HgAgPS4 (Pc) / r²SCAN / distance to the next valence band: 0.29 eV
åkermanite (dicalcium magnesium disilicate) / r²SCAN / distance to the next valence band: 0.00 eV
C12H15ClO3 (P-1) / r²SCAN+rVV10 / distance to the next valence band: 0.01 eV
NbHTeS (R3m) / r²SCAN+rVV10 / distance to the next valence band: 0.35 eV
HfTeO5 (C2/c) / r²SCAN / distance to the next valence band: 0.19 eV
NdHoH2Cl4 (P-6m2) / r²SCAN+rVV10 / distance to the next valence band: 0.38 eV
Rb2LiPbF6 (rubidium lithium lead fluoride) (R-3m) / r²SCAN / distance to the next valence band: 1.66 eV
Li3PaO4 (I4/mmm) / r²SCAN / distance to the next valence band: 0.94 eV
InAsS4 (I-4) / r²SCAN+rVV10 / distance to the next valence band: 0.26 eV
bismuth phosphate (BiPO4) (Pmn2_1) / r²SCAN / distance to the next valence band: 0.00 eV
Tl5NpO6 (thallium neptunium oxide) (C2/m) / r²SCAN / distance to the next valence band: 0.45 eV
LiN4H12B (Pca2_1) / r²SCAN+rVV10 / distance to the next valence band: 0.00 eV
C18H11BF2N2O2 (P2_1) / r²SCAN+rVV10 / distance to the next valence band: 0.13 eV
C14H12Cl6Si2 (P-1) / r²SCAN+rVV10 / distance to the next valence band: 0.12 eV
CoTeBr (R3m) / r²SCAN+rVV10 / distance to the next valence band: 0.08 eV
Ga2Ge2O7 (P2_1/c) / r²SCAN / distance to the next valence band: 0.00 eV
NaBiCdO4 (sodium bismuth cadmium oxide) (Imma) / r²SCAN / distance to the next valence band: 0.05 eV
C12H16N4O6S (P2_1) / r²SCAN+rVV10 / distance to the next valence band: 0.00 eV
cotunnite-type calcium fluoride / r²SCAN / distance to the next valence band: 0.00 eV
Sr2Cu2ThSe5 (strontium copper thorium selenide) (C2/m) / r²SCAN+rVV10 / distance to the next valence band: 0.00 eV
langasite-type HfGa5La3O14 / r²SCAN / distance to the next valence band: 0.00 eV
TlCsSiS3 (P-1) / r²SCAN+rVV10 / distance to the next valence band: 0.25 eV
BaCaSi (barium calcium silicide) (Pnma) / r²SCAN / distance to the next valence band: 0.04 eV
Cs2TlCl3 (cesium thallium chloride) (R-3c) / r²SCAN+rVV10 / distance to the next valence band: 0.86 eV
K3MoO3(PO4) (C2/m) / r²SCAN / distance to the next valence band: 0.07 eV
C5H12ClNO2 (P21) / r²SCAN+rVV10 / distance to the next valence band: 0.00 eV
C10H4Cl2N4S4 (P2_1/c) / r²SCAN+rVV10 / distance to the next valence band: 0.00 eV
CaLaGa3O7 (calcium lanthanum gallium oxide) (P2_1) / r²SCAN / distance to the next valence band: 0.00 eV
C12H16F6O6 (P2_12_12) / r²SCAN+rVV10 / distance to the next valence band: 0.00 eV
Tl2NdSmSe4 (thallium neodymium samarium selenide) (P2/m) / r²SCAN+rVV10 / distance to the next valence band: 0.81 eV
RbReF8 (rubidium rhenium fluoride) (P4/nmm) / r²SCAN / distance to the next valence band: 0.00 eV
TeSe (P1) / r²SCAN+rVV10 / distance to the next valence band: 0.03 eV